First-principles data

formula & case & functional & remark & result \\
\hline
clean W(110) surface & reaction Mo(NtBu)2(NMe2)2 → Mo(NtBu)(NMe2)2* + NtBu* (Mo(NtBu)2(NMe2)2 = bis(tert-butylimido)bis(dimethylamido)molybdenum) at a full inhibitor layer of acetylacetone (enol) (bound by Hacac → C5H7O2* + ½ H2; 2.7 per nm²), less one molecule per cell,, at a gas pressure of 10 Pa, in a 1.48 nm² simulation cell & transition-state theory on optB88-vdW//r2SCAN+rVV10 & not checked against measurements; the inhibitors move aside, over an unknown barrier; with estimated vibrations & base-10 logarithm of the unimolecular rate constant from the adsorbed state in s⁻¹ at 250 °C -2.2 \\
gas-phase reaction Co(acac)2 → Co(CH3C(O)CHCO)(acac) + CH3 & acac: acetylacetonate & r2SCAN+rVV10//PBE0-D3(BJ) & not checked against measurements; a ground state's spin is unsure & reaction enthalpy at 298 K 297.8 kJ/mol \\